Simulation summary

Formula & System & Functional & Remark & Reverse-rate isotope ratio, H over D, at T = 125 °C & Reverse-rate isotope ratio, H over D, at T = 400 °C \\
\hline
O monovacancy near the interface of Al2O3-capped, As-terminated GaAs(001) & 5.9 Å into the amorphous Al2O3 from interface 1, the upper As-terminated (001) face of GaAs against Al2O3, total charge +1, reaction: H in the O vacancy → the vacancy + H on a nearby anion & r²SCAN + harmonic transition-state theory & one path at one site in one model; may include a change elsewhere in the stack; the products have a lower arrangement; only H's modes are counted; no tunnelling; not checked against measurements & 4.4 & 2.5 \\
near-interface Si dangling bond backed by three Si, Al2O3 on Si(001) & 0.5 Å into the Si from interface 2, the lower (001) face of Si against Al2O3, total charge 0, reaction: Si-H + H2O → Si-OH + H2 & r²SCAN + harmonic transition-state theory & one path at one site in one model; only H's modes are counted; no tunnelling; not checked against measurements & 2.1 & 2.1 \\